Computed values

According to HSE06 ΔSCF on r²SCAN+rVV10 geometries, a surface O atom (bonded to Hf, and to Hf of the adsorbate; level with the adsorbate-free surface's top heavy atom) beside the adsorbed product of the step O-H* + O-HfI3* → (O)2HfI2* + HI (earlier: HfI4 binds at O-H and loses I as HI) on hydroxylated monoclinic HfO2(-111), with 2.3 terminal OH and 2.3 bridging OH per nm² (coverage 0.76 per nm²) (remark: its lab check passed, but had no case like this; the product may have lower forms) has an O 1s core-electron binding energy (CEBE) from the adsorbate-free substrate's vacuum level on a scale anchored to one measured line of 534.55 eV and an O 1s relative binding energy (substrate line set to zero) of -0.64 eV.

According to PBEsol ΔSCF on r²SCAN+rVV10 geometries, a surface O atom (bonded to 2 Al, and to Mo of the adsorbate; level with the adsorbate-free surface's top heavy atom; one of 3 alike) beside the adsorbed product of the step O-H* + (O)2MoF4* → (O)3MoF3* + HF (earlier: MoF6 binds at O-H and loses F as HF, then the grafted group loses F as HF to another O-H) on hydroxyl-terminated α-Al2O3(0001) at a bridging OH coverage of 15.3 nm⁻² (coverage 0.73 per nm²) (remark: its lab check passed, but had no case like this; the product may have lower forms) has an O 1s core-electron binding energy (CEBE) from the adsorbate-free substrate's vacuum level on a scale anchored to one measured line of 534.99 eV and an O 1s relative binding energy (substrate line set to zero) of 0.65 eV.

According to r²SCAN ΔSCF on r²SCAN+rVV10 geometries, a surface O atom (bonded to Si, and to C of the adsorbate; 0.2 Å below the adsorbate-free surface's top heavy atom) beside reacted butanal (inserted into a surface Si-O bond) on amorphous SiO2 after drying, with 1.4 free OH/nm² and exposed, strained Si centers (coverage 0.69 per nm²) (remark: its lab check passed, but had no case like this; one small patch, and a learned potential made the glass; the surface is metastable, as it has a lower form; other products may be lower) has an O 1s core-electron binding energy (CEBE) from the adsorbate-free substrate's vacuum level on a scale anchored to one measured line of 538.12 eV, an O 1s relative binding energy (substrate line set to zero) of -0.04 eV, an initial-state O 1s chemical shift referenced to the substrate signal of -0.06 eV and a relaxation contribution to the O 1s chemical shift with respect to the substrate peak of 0.02 eV.